Computed values

With PBEsol+D3, we obtain for scheelite-type NaO4I in I41/a a formation energy of -0.65 eV per atom. As measured, it has a formation enthalpy of -429.3 kJ/mol (298.15 K).
Calculations on SnMoSe4 in P2/m with r2SCAN+rVV10 (remark: doubtful: it includes the strain energy of another functional's geometry) yield a formation energy of -0.38 eV per atom.
Calculations on ordered Sc0.75Al0.25N in C2/m with DFT (r2SCAN) yield a formation energy of -1.94 eV per atom.
With DFT (r2SCAN), we obtain for ordered Sc0.5In0.5N in P3m1 (remark: doubtful: it includes the strain energy of another functional's geometry) a formation energy of -1.03 eV per atom.
With TPSS, we obtain for La2FeAlO6 in P4/mmm (remark: doubtful: it includes the strain energy of another functional's geometry) a formation energy of -2.92 eV per atom.
With DFT-PBEsol, we obtain for Si3GeAs4SeO in P1 a formation energy of -0.31 eV per atom.
With revTPSS, we obtain for bulk Janus 3R-MoSSe (remark: doubtful: it includes the strain energy of another functional's geometry) a formation energy of -0.79 eV per atom.
Calculations on SnReSeTe3 in P3m1 with DFT (LDA) (remark: doubtful: it includes the strain energy of another functional's geometry) yield a formation energy of 0.09 eV per atom.
With DFT (LDA), we obtain for GeSi4C4Sn in P3m1 (remark: doubtful: it includes the strain energy of another functional's geometry) a formation energy of 0.29 eV per atom.
With PET-MAD-S 1.6 (machine-learned potential), we obtain for ordered PbSe0.5Te0.5 in Imma a formation energy of -0.58 eV per atom.
Calculations on ordered K2Te0.75Se0.25 in Pm-3m with DFT-PBE yield a formation energy of -1.04 eV per atom.
Calculations on mercury(I) bromide in I4/mmm with rev-vdW-DF2 yield a formation energy of -0.56 eV per atom. Measurements on it find a formation enthalpy of -206.7 kJ/mol for Hg2Br2 (298 K).
Calculations on GeSb2Te4 in R3m with DFT (LDA) (remark: doubtful: it includes the strain energy of another functional's geometry) yield a formation energy of -0.09 eV per atom. Experimentally, GeSb2Te4 (phase not stated) has a formation enthalpy of -92 kJ/mol.
Calculations on Mo3Fe2CoC in Fd-3m with DFT-PBE yield a formation energy of -0.04 eV per atom.
With r2SCAN+D3(BJ), we obtain for Zn3Sn5O8 in P4mm a formation energy of -1.31 eV per atom.
Calculations on CuAsSe2 in R3m with AM05 yield a formation energy of 0.05 eV per atom. Experimentally, CuAsSe2 (phase not stated) has a formation enthalpy of -73.8 kJ/mol, or -0.191 eV/atom (298 K, EMF).
Calculations on Li2PbPBi in P4mm with PET-MAD-S 1.6 (machine-learned potential) yield a formation energy of -0.21 eV per atom.
With DFT-PBE, we obtain for ordered Li3SCl0.5I0.5 in P4/mmm a formation energy of -1.33 eV per atom.
With PET-OMAD-S (machine-learned potential), we obtain for CaBSnN in P4/nmm a formation energy of -0.36 eV per atom.
With DFT-PBE, we obtain for Ba2LaTaO6 in C2/m a formation energy of -3.07 eV per atom.
Calculations on Al5P3As2 in R3m with PBEsol+D3(BJ) yield a formation energy of -0.45 eV per atom.
Calculations on RuCoGaAl in P4mm with DFT-PBE yield a formation energy of -0.45 eV per atom.
Calculations on ordered Ta0.5Nb0.5P in P-6m2 with DFT-PBE yield a formation energy of -0.99 eV per atom.
Calculations on Na2InSn in F-43m with PBEsol+D3(BJ) yield a formation energy of -0.18 eV per atom.
With optB88-vdW, we obtain for WC-type tantalum monoarsenide a formation energy of -0.48 eV per atom.
Calculations on TaWCN in P3m1 with SevenNet-0 (machine-learned potential) yield a formation energy of -0.29 eV per atom.
Calculations on MgMnSe2 in Cm with DFT-PBE yield a formation energy of -0.83 eV per atom.
Calculations on Ni4SiGe in P-6m2 with RPBE yield a formation energy of -0.35 eV per atom.
With DFT-PBE, we obtain for In4Al2N3Sb3 in P3m1 (remark: doubtful: it includes the strain energy of another functional's geometry) a formation energy of 0.19 eV per atom.
With MACE-MPA-0 (machine-learned potential), we obtain for RbKTe3 in Cmc21 a formation energy of -0.74 eV per atom.
Calculations on yttrium orthoniobate in P-4m2 with DFT-PBEsol yield a formation energy of -3.04 eV per atom.
With DFT-PBEsol, we obtain for WGeSi in I4mm a formation energy of -0.22 eV per atom.